{"compound": "La4RhSe2S", "space_group": "P2/m", "method": "r²SCAN+rVV10", "ΔH_f [eV per atom]": -1.90}
{"compound": "barium metatantalate (BaTa2O6)", "space_group": "P4/mmm", "method": "r2SCAN", "ΔH_f [eV per atom]": -3.23}